DFT results

formula  space group  system  theory  result
tetragonal ZrFe2Si2  I4/mmm  biaxially strained by -2.4% in the (001) plane  MACE-MPA-0 (machine-learned potential)  energy relative to the unstrained cell 5.185 meV/atom; mean in-plane stress, positive in tension -2.608 GPa
Ta4WC5  I4/m  +1.5% uniaxial strain along [001]  PET-OMAD-S (machine-learned potential)  energy relative to the unstrained cell 4.134 meV/atom; uniaxial stress, positive in tension 8.125 GPa
monoclinic ordered MnS0.5Se0.5  C2/m  +0.8% axial strain in the [001] direction  PET-OMat-S (machine-learned potential)  energy relative to the unstrained cell 0.178 meV/atom; uniaxial stress, positive in tension 0.410 GPa
hexagonal ordered Ta0.5Nb0.5N  P-6m2  +1.5% axial strain in the [11-20] direction  PET-OMat-S (machine-learned potential)  energy relative to the unstrained cell 3.983 meV/atom; uniaxial stress, positive in tension 7.703 GPa